Simulation summary

At the PBEsol with spin–orbit coupling level, InSb2Te4 in R-3m shows a plasma energy (a) of 3.8 eV and a plasma energy (c) of 4.3 eV. According to r²SCAN, Y6CrSi2S14 in P1 has a nearest neighbours (Si–S) of 2.10 Å, a nearest neighbours (Cr–S) of 2.46 Å and a nearest neighbours (Y–S) of 2.70 Å.